We ran PBEsol on LaScAl₂O₆ [I4̄2m, no. 121] and found that its a is 5.211 Å, its cell length c is 7.439 Å, its volumetric mass density is 5.488 g cm⁻³ and its ⟨d_NN⟩ is 1.971 Å.
When NaAuHg [P6̄m2, no. 187] is calculated with SevenNet-0 (machine-learned potential), the heat of formation is -0.3 eV per atom.
We ran rSCAN on WReSTe₃ [P3m1, no. 156] and found that its density of states within about 0.2 eV of the Fermi energy is 0.416 states/eV per atom.
We ran r²SCAN+SOC on Cs2AuSbCl6 [P4/mmm] (remark: doubtful: it includes the strain energy of another functional's geometry) and found that its heat of formation is -1.3 eV per atom.
We ran PBE+D3(BJ) on Cd₃HgS₂Se₂ [Pmm2, no. 25] ((100) biaxial strain, ε = +0.75%) and found that its hole effective mass (harmonic mean over directions) is 0.125 m₀, its elastic strain energy is 0.722 meV/atom and its average in-plane stress (tensile positive) is 0.570 GPa.
We ran PET-MAD-S 1.6 (machine-learned potential) on In₃GaP₂As₂ [Cm, no. 8] ((001) biaxial strain, ε = +1%) and found that its mean atomic volume is 26 Å³ per atom.
We ran LDA on MgMnTe₂ [P4̄m2, no. 115] (uniaxially strained by +1.2% along [001]) and found that its magnetic moment per atom is 0.0 μB/atom.
We ran optB88-vdW on Ca₂Cr₂O₅ [Pbam, no. 55] (remark: not the ground state) and found that its magnetic moment per atom is 0.7 μB/atom.